W3S2Se4 in P3m1, in the Pt3S2Se4 lattice; r2SCAN+rVV10; frequency of the lowest Γ-point optical mode (negative values denote imaginary frequencies): 38.21 cm-1
Pt3Mg in Cmmm; PET-OMat-S (machine-learned potential); frequency of the lowest Γ-point optical mode (negative values denote imaginary frequencies): 68.16 cm-1
IrPtTiMg in F-43m; hybrid DFT (HSE06); frequency of the lowest Γ-point optical mode (negative values denote imaginary frequencies): 112.0 cm-1
TaNi in P4/nmm, +1.5% biaxial strain in the (001) plane; hybrid DFT (HSE06); frequency of the lowest Γ-point optical mode (negative values denote imaginary frequencies): 143.2 cm-1
Li5YF8 in I-4m2; DFT (PBEsol); frequency of the lowest Γ-point optical mode (negative values denote imaginary frequencies): 62.55 cm-1; average high-frequency dielectric constant: 2.229; long-wavelength index of refraction (isotropic average): 1.493; ne − no: 0.001
GaTi4SiC2 in P-6m2; DFT (PBEsol); frequency of the lowest Γ-point optical mode (negative values denote imaginary frequencies): 109.4 cm-1; phonon resistivity ρph perpendicular to c at T = 300 K: 15.81 uOhm cm; c-axis ρe-ph at 300 K: 30.98 uOhm cm; e-ph coupling constant: 0.222; electronic mean free path ℓ at 300 K: 10.10 nm
Cd2Zn3Te5 in I-4m2, +1.2% shear strain between [100] and [001]; MACE-MPA-0 (machine-learned potential); frequency of the lowest Γ-point optical mode (negative values denote imaginary frequencies): 30.30 cm-1
RbLi2AsBr6 in R-3, on the lattice of RbLi2SbBr6; DFT (PBEsol); frequency of the lowest Γ-point optical mode (negative values denote imaginary frequencies): 36.09 cm-1; average high-frequency dielectric constant: 3.430; long-wavelength index of refraction (isotropic average): 1.852; ne − no: -0.277
Al2Ga2N3P in Cmm2, +1.5% (001) biaxial strain; DFT (r2SCAN); frequency of the lowest Γ-point optical mode (negative values denote imaginary frequencies): 164.3 cm-1
L12 Rh3Nb, +1.5% (110) biaxial strain; HSE12; frequency of the lowest Γ-point optical mode (negative values denote imaginary frequencies): 128.4 cm-1
Bi2STeF2 in P3m1; r2SCAN+D3(BJ); frequency of the lowest Γ-point optical mode (negative values denote imaginary frequencies): 20.15 cm-1
MgCaGe in F-43m; PET-OMAD-S (machine-learned potential); frequency of the lowest Γ-point optical mode (negative values denote imaginary frequencies): 200.4 cm-1